Calculated properties

Task: estimate the ωB97M(2)//PBE0-D3(BJ) result for gaseous IrHF2.
Answer: energy of the broken-symmetry singlet relative to the triplet 26.4 kJ/mol

Task: estimate the ωB97M-V//PBE0-D3(BJ) result for gaseous WOCl2 (remark: a ground state's spin is unsure).
Answer: energy of the broken-symmetry singlet relative to the triplet 3.5 kJ/mol

Task: estimate the ωB97M-V//PBE0-D3(BJ) result for gaseous PtBr4 (remark: a ground state's spin is unsure).
Answer: energy of the broken-symmetry singlet relative to the triplet 8.0 kJ/mol

Task: estimate the ωB97M-V//PBE0-D3(BJ) result for gaseous [V(vinyl)4]2 (remark: a ground state's spin is unsure; a species has a lower, rearranged form).
Answer: energy of the broken-symmetry singlet relative to the triplet 0.6 kJ/mol

Task: estimate the ωB97M-V//PBE0-D3(BJ) result for gaseous [V(NCO)4]2 (remark: a ground state's spin is unsure).
Answer: energy of the broken-symmetry singlet relative to the triplet 0.5 kJ/mol

Q: What does PBE0-D3(BJ) give for gaseous IrI (remark: spin-orbit coupling is treated only roughly)?
A: The energy of the broken-symmetry singlet relative to the triplet is 31.6 kJ/mol.

Q: What does PBE0-D3(BJ) give for gaseous VF3?
A: The energy of the broken-symmetry singlet relative to the triplet is 33.6 kJ/mol.

Task: estimate the ωB97M(2)//PBE0-D3(BJ) result for gaseous [V(OiPr)4]2 (remark: a ground state's spin is unsure).
Answer: energy of the broken-symmetry singlet relative to the triplet 0.2 kJ/mol

Q: What does r2SCAN-D4//PBE0-D3(BJ) give for gaseous CoBr?
A: The energy of the broken-symmetry singlet relative to the triplet is 91.1 kJ/mol.

Q: What does ωB97M(2)//PBE0-D3(BJ) give for gaseous VBr3 (remark: the program warned about an electronic state)?
A: The energy of the broken-symmetry singlet relative to the triplet is 37.1 kJ/mol.

Task: estimate the ωB97M-V//PBE0-D3(BJ) result for gaseous Fe(PF3)4.
Answer: energy of the broken-symmetry singlet relative to the triplet 41.0 kJ/mol

Task: estimate the ωB97M-V//PBE0-D3(BJ) result for gaseous ReF5.
Answer: energy of the broken-symmetry singlet relative to the triplet 35.3 kJ/mol

Task: estimate the r2SCAN-D4//PBE0-D3(BJ) result for gaseous WOBr2 (remark: a ground state's spin is unsure).
Answer: energy of the broken-symmetry singlet relative to the triplet 5.0 kJ/mol

Q: What does ωB97M(2)//PBE0-D3(BJ) give for gaseous CrBr4?
A: The energy of the broken-symmetry singlet relative to the triplet is 38.8 kJ/mol.